According to vdW-DF3-opt2, tetragonal Al₂NP (space group P-4m2) has a stiffness matrix element C33 of 145.0 GPa, a stiffness matrix element C44 of 75.89 GPa, a VRH Poisson's ratio of 0.279, a theoretical Vickers hardness (Hv, empirical model) of 9.680 GPa, a longitudinal acoustic velocity (polycrystalline average) of 8.702 km/s and an aggregate shear-wave velocity VS of 4.814 km/s. At the PBEsol level, AgTaCl6 (space group R-3) shows a stiffness matrix element C33 of 39.95 GPa, a stiffness matrix element C44 of 9.72 GPa, a VRH Poisson's ratio of 0.270, a longitudinal acoustic velocity (polycrystalline average) of 2.637 km/s, an aggregate shear-wave velocity VS of 1.480 km/s and a Debye temperature ΘD from the average sound velocity of 169.7 K. According to PBEsol, Sr2AuAs (space group R3m) has a stiffness matrix element C33 of 49.35 GPa, a stiffness matrix element C44 of 15.80 GPa, a VRH Poisson's ratio of 0.298, a longitudinal acoustic velocity (polycrystalline average) of 2.998 km/s, an aggregate shear-wave velocity VS of 1.609 km/s and a Debye temperature ΘD from the average sound velocity of 169.0 K. According to PBEsol, trigonal BAl₃SbAs₃ (space group P3m1) has a stiffness matrix element C33 of 174.4 GPa, a stiffness matrix element C44 of 29.98 GPa, a VRH Poisson's ratio of 0.288, a theoretical Vickers hardness (Hv, empirical model) of 5.283 GPa, a longitudinal acoustic velocity (polycrystalline average) of 5.329 km/s and an aggregate shear-wave velocity VS of 2.906 km/s.